Calculated properties

amorphous In-Ga oxide (In:Ga = 1:2), O atom (bonded to 1 In and 2 Ga at 1.83 to 2.22 Å), defect-free, quenched sample 4 by LAK on r2SCAN geometries (remark: such values missed their lab check; a learned potential made the glass) → ¹⁷O quadrupolar coupling constant C_Q 3.71 MHz
amorphous In-Ga-Zn oxide (In:Ga:Zn = 10:1:1), O atom (bonded to 4 In; 2.85 Å from the defect) at an O vacancy holding one H (charge +1; as H on metal; the missing O was bonded to 2 In and 1 Ga; nearest metals In at 1.8 Å, In at 2.2 Å, Ga at 2.8 Å, In at 3.2 Å and In at 3.6 Å) by LAK on r2SCAN geometries (remark: such values missed their lab check; a learned potential made the glass) → ¹⁷O quadrupolar coupling constant C_Q -2.18 MHz
monoclinic ZrO2 in P21/c, no. 14, pair made of a substitutional C impurity at the O site and a substitutional Si impurity at the Zr site (C_O–Si_Zr), charge +1, spin 1/2, on the O site with 4 Zr at a mean 2.21 Å, about C1 symmetry, nucleus: O with 1 Si at 1.65 Å and 2 Zr at 2.13 to 2.20 Å, 2.68 Å from the atom with the most spin by DFT-HSE06 (remark: this charge is never the stable one) → isotropic hyperfine interaction with the oxygen-17 nucleus -4.16 MHz, anisotropic ¹⁷O hyperfine coupling constant b (A∥ = a + 2b) -1.56 MHz, e²qQ/h for ¹⁷O -3.02 MHz, nuclear quadrupole coupling asymmetry η 0.58, local spin population from Voronoi analysis 0.009 electrons, s contribution to the site's PAW-sphere spin magnetisation 0.001 electrons
bond-breaking step CH3OH* → CH3* + OH* on C54-TiSi2(131) (a < b < c) terminated in Si/Ti by r2SCAN+rVV10//rev-vdW-DF2 (remark: the same calculation in rev-vdW-DF2 missed its lab check) → activation energy (E_a) relative to the adsorbed reactant state 1.30 eV, energy of the activated complex relative to the reactant in the gas phase -0.14 eV